Computed values

LAK on r2SCAN geometries gives an O atom (bonded to 1 In, 2 Ga and 1 Zn; 2.58 Å from the defect) at an O vacancy holding two H (charge +2; as one H on metal and a hydroxyl; the missing O was bonded to 1 In, 1 Ga and 1 Zn; nearest metals Zn at 1.9 Å, Ga at 2.0 Å, In at 2.5 Å, Ga at 2.7 Å and Ga at 3.1 Å) in non-crystalline InGaZnO4 (remark: such values missed their lab check; a learned potential made the glass; the sign means little, as η is near 1) a ¹⁷O quadrupole coupling constant (C_Q) of -3.54 MHz.